| formula | space group | system | theory | remark | result |
|---|---|---|---|---|---|
| CaCdSeS | No. 156 | temperature: 300 | HSE06 | - | component of the lattice thermal conductivity tensor along c at room temperature (DFT-HSE06, BTE) 2.06 W m-1 K-1 |
| cerium scandium borate (CeSc<sub>3</sub>(BO<sub>3</sub>)<sub>4</sub>) | No. 155 | - | Boltzmann equation in r2SCAN | without scattering by spins | κ<sub>L</sub>,max/κ<sub>L</sub>,min at room temperature (r2SCAN, BTE) 1.05; 300 K lattice thermal conductivity (LTC) in the lowest-κ direction from r2SCAN Boltzmann transport calculations 2.35 W m-1 K-1; lattice thermal conductivity (κ<sub>xx</sub> + κ<sub>yy</sub> + κ<sub>zz</sub>)/3 at room temperature (r2SCAN, BTE) 2.39 W m-1 K-1 |